Calculated properties

compound; symmetry; case; method; θD from elastic constants [K]
Ga6N3P2As; Pmm2; -; MACE-MPA-0 (machine-learned potential); 354.9
tantalum tungsten carbide TaWC2; Imm2; constrained to the TaWN2 lattice; DFT (r2SCAN); 589.6